r2SCAN+rVV10 gives the reaction GaCl3 → GaCl2* + Cl* at a full inhibitor layer of aniline (bound by aniline + OH* → C6H6N* + H2O; 4.2 per nm²), less one molecule per cell, on amorphous HfO2 with 6.7 OH per nm² (1.19 nm² cell) (remark: one patch of a glass that a learned potential made) a reacting Ga-O distance at the transition state of 2.06 Å, a reacting Cl-Hf distance at the transition state of 2.86 Å, a reacting Ga-Cl distance at the transition state of 2.30 Å and a reacting O-Hf distance at the transition state of 2.97 Å.

transition-state theory on ωB97M-V//r2SCAN+rVV10 gives the reaction MoF6 → MoF5* + F* (with one of the surface's O pulled off it and onto the Mo) on amorphous InGaZnO₄ with 6.9×10¹⁴ OH/cm² (1.16 nm² cell, gas at 10 Pa) (remark: r2SCAN+rVV10 missed its lab check on sticking probabilities; a lower, reacted state exists; an approximate top, which may be no true saddle; includes a rearrangement of the surface; one patch of a glass that a learned potential made; other bonds change too; the product can fall back, so it assumes a further step that takes 1 s; the saddle covers only part of the step; the saddle may be that of another motion; the slab has a lower form; with estimated vibrations) a log10 of the net rate per site in s⁻¹, ignoring competing reactions (150 °C) of 3.6, a log10 of the net rate per site in s⁻¹, ignoring competing reactions (250 °C) of 3.3, a log10 of the net rate per site in s⁻¹, ignoring competing reactions (350 °C) of 3.0 and a log10 of the net rate per site in s⁻¹, ignoring competing reactions (450 °C) of 2.8.